{"formula": "tetragonal CuSbAs2", "sg": "I-42d", "case": "substitutional Ge impurity at the Sb site, 1 of 8 replaced", "xc": "r2SCAN meta-GGA", "lattice constant a [Å]": 5.728, "lattice constant c [Å]": 11.59, "mean distance from the doped site to its 4 nearest neighbours [Å]": 2.480, "change in volume per atom [%]": -1.809}
{"formula": "NaGeBiTe3", "sg": "P3m1", "xc": "DFT (PBEsol)", "remark": "without LO-TO splitting", "highest zone-center phonon [cm⁻¹]": 163}
{"formula": "tetragonal LaPdGaN", "sg": "P4/nmm", "case": "neutral Pd-site vacancy, pure-element reservoirs, 32-atom supercell", "xc": "r²SCAN+SOC", "formation energy [eV]": 2.07}
{"formula": "orthorhombic Y3AlN", "sg": "Cmcm", "xc": "PET-MAD-S 1.6 (machine-learned potential)", "volume [Å³ per atom]": 22.2}
{"formula": "Ti3Ni4Ge2Si2", "sg": "C2/m", "case": "neutral Si vacancy, 33-atom cell", "xc": "DFT (PBEsol)", "computed gap between filled and empty levels [eV]": 0.000}
{"formula": "monoclinic CoNiInSb(100) surface", "sg": "P21", "case": "t_film = 14.6 Å", "xc": "r2SCAN meta-GGA", "mean distance to the nearest neighbour [Å]": 2.539, "distance between the film's outermost nuclei [Å]": 14.11, "shortest distance between two atoms [Å]": 2.471}
{"formula": "TiPd", "case": "(010) slab, approximately 11 Å thick, indexed in the ordered unit cell, with Ni on the outermost Pd sites", "xc": "HISS", "work function [eV]": 3.95}
{"formula": "orthorhombic V5W3Sn", "sg": "Imm2", "xc": "r2SCAN meta-GGA", "volume [Å³ per atom]": 15.1}
{"formula": "Pd5Ag2", "sg": "C2/c", "case": "(001) surface, 10.7 Å film", "xc": "r2SCAN meta-GGA", "work function [eV]": 4.69}
{"formula": "tetragonal dichromium boride", "case": "substitutional Mn impurity at the Cr site, 1 of 16 replaced", "xc": "HSE06 hybrid DFT", "density of states within about 0.4 eV of the Fermi level [states/eV per atom]": 0.450}
{"formula": "NiV2S4", "sg": "C2/m", "xc": "AM05", "computed band gap [eV]": 0.00}
{"formula": "monoclinic nickel metaborate (NiB2O4)", "sg": "C2/c", "case": "substitutional Br impurity at the O site (site 1 of 2), doped with 6.25% bromine", "xc": "r2SCAN meta-GGA", "remark": "not the ground state", "net spin moment of the cell [μB]": 7, "largest spin moment on one atom [μB]": 1.695}
{"formula": "MgPt5Ag2", "sg": "I4/mmm", "case": "(100) surface, 9.8 Å film", "xc": "vdW-DF3-opt1", "computed band gap [eV]": 0.00}
{"formula": "Rb2TeCl6", "sg": "I4/m", "xc": "DFT-LDA", "remark": "doubtful", "hole mass (harmonic mean over directions) [m_e]": 1.955}
{"formula": "monoclinic V2CuGa(010) surface", "sg": "P21/m", "case": "t_film = 7.8 Å", "xc": "DFT-LDA", "density of states within about 0.2 eV of the Fermi level [states/eV per atom]": 0.798}
{"formula": "orthorhombic MoBiO4(010) surface", "sg": "Pnc2", "case": "t_film = 5.4 Å", "xc": "DFT (PBEsol)", "remark": "doubtful: differences from other cells or methods may come from unequal k-meshes, smearings or other settings", "largest spin moment on one atom [μB]": 0.000}